DFT results

## Ge [Fd-3m], germanium recoil atom, T = 0 K, 144 atoms, CN = 4 (Ge), initial velocity along [-0.04 -0.73 1], 35° off the PKA→bonded neighbor vector, impact parameter b = 0.6 Å to Ge 4.0 Å ahead
r2SCAN molecular dynamics results
peak kinetic energy of any non-PKA atom (6.91 eV recoil): 2.4 eV
peak kinetic energy of any non-PKA atom (8.29 eV recoil): 2.3 eV
peak kinetic energy of any non-PKA atom (9.95 eV recoil): 2.7 eV
peak kinetic energy of any non-PKA atom (11.9 eV recoil): 3.1 eV
peak kinetic energy of any non-PKA atom (14.3 eV recoil): 3.6 eV
peak kinetic energy of any non-PKA atom (17.2 eV recoil): 4.1 eV

## Si [Fd-3m], silicon recoil atom, primary knock-on atom with 4 bonds to silicon, 0 K simulation cell of 144 atoms, launched roughly 3° off [311] and 32° from head-on toward a bonded neighbor, launch line passing 1.2 Å from the silicon atom 2.0 Å ahead
r2SCAN molecular dynamics results
peak kinetic energy of any non-PKA atom (6.91 eV recoil): 2.5 eV
peak kinetic energy of any non-PKA atom (9.95 eV recoil): 3.2 eV
peak kinetic energy of any non-PKA atom (10.9 eV recoil): 3.4 eV
peak kinetic energy of any non-PKA atom (11.9 eV recoil): 3.7 eV
peak kinetic energy of any non-PKA atom (14.3 eV recoil): 4.3 eV
peak kinetic energy of any non-PKA atom (17.2 eV recoil): 4.9 eV

## Si$_{3}$N$_{4}$, silicon recoil atom, β-Si$_{3}$N$_{4}$ structure, PKA coordinated by 4 N, 182-atom supercell, 0 K, recoil direction [-0.9 -0.1 1 -0.09], 56° from the direction to a bonded neighbor, impact parameter 1.3 Å with the N atom 3.0 Å ahead
r2SCAN molecular dynamics results
peak kinetic energy of any non-PKA atom (11.9 eV recoil): 0.9 eV
peak kinetic energy of any non-PKA atom (14.3 eV recoil): 0.9 eV
peak kinetic energy of any non-PKA atom (17.2 eV recoil): 2.0 eV
peak kinetic energy of any non-PKA atom (20.6 eV recoil): 2.1 eV
peak kinetic energy of any non-PKA atom (24.8 eV recoil): 3.2 eV
peak kinetic energy of any non-PKA atom (29.7 eV recoil): 3.5 eV

## SiC [P6$_{3}$mc], silicon recoil atom, polytype 4H, site: one of the inequivalent positions, coordination: 4 C, cell: 192 atoms at 0 K, recoil direction: [0 1 -1 0.21], angle to bonded-neighbor direction: 68°, impact parameter: 1.7 Å to Si lying 2.6 Å ahead
r2SCAN molecular dynamics results
peak kinetic energy of any non-PKA atom (11.9 eV recoil): 3.1 eV
peak kinetic energy of any non-PKA atom (14.3 eV recoil): 4.0 eV
peak kinetic energy of any non-PKA atom (17.2 eV recoil): 5.2 eV
peak kinetic energy of any non-PKA atom (20.6 eV recoil): 7.1 eV
peak kinetic energy of any non-PKA atom (22.6 eV recoil): 8.6 eV
peak kinetic energy of any non-PKA atom (24.8 eV recoil): 1.7 eV